Calculated properties

Within rev-vdW-DF2, an ordered monolayer of the thiol C6H6S (R-SH → RS* + ½ H2, R = phenyl) on bare Ir(111) (remark: not checked against measurements; a thicker slab probably binds a little more strongly; a small difference, which magnifies errors) is found to have a ΔE_rxn per additional molecule for a coverage change from 3.93 to 4.49 nm⁻² (exothermic if negative) of -0.3 eV and a ΔE_rxn per additional molecule for a coverage change from 4.49 to 5.24 nm⁻² (exothermic if negative) of -0.7 eV. thermal ALD of CuAl2 on Al-terminated θ-CuAl2(001) from [Cu(iPr-amd)]2, then Al(C2H5)3 (doses: 10 Pa for 2 s then 100 Pa for 10 s, with 5 s purges, iPr-amd: N,N'-diisopropylacetamidinate) was studied in a mean-field microkinetic model on r²SCAN+rVV10//rev-vdW-DF2 (worse than guessing on published processes) (remark: this model missed its lab check; the precursor already loosens a ligand as it lands; the model has no sink for the precursor's carbon, so any that stays limits growth; saturation is unsure, as dense layers rebuild the surface; the cycles deposit an excess of the co-reactant's metal, with solid AlN favoured; the co-reactant alone keeps depositing its own metal; not yet steady), where its net growth per cycle of copper at a deposition temperature of 400 °C equals 0.020 atoms/nm². An O atom (bonded to 3 Ga at 1.89 to 1.93 Å; 2.5 Å from the defect's centre; 6.1 Å into the β-Ga2O3 from the other interface) at an O vacancy (charge +2; 6.0 Å into the β-Ga2O3 from the interface) in a stack of amorphous Al2O3 on (-201) β-Ga2O3 was studied in r²SCAN ΔSCF on HSE06 geometries (remark: atoms' shifts narrowly missed their lab check; one small model of the interface; the glass has partly ordered), where its change in the same atom's O 1s binding energy on introducing the defect equals 0.94 eV. H2O on the Ni-terminated (100) surface of δ-Ni2Si (axes b < a < c) bearing 15.3 Si atoms per nm² (1.05 nm² cell) was studied in optB88-vdW//rev-vdW-DF2 (remark: the same calculation in rev-vdW-DF2 missed its lab check on clean surfaces), where its E_ads (negative if bound) equals -0.49 eV and its ΔΔE_ads vs. clean surface (positive = weaker binding) equals 0.16 eV.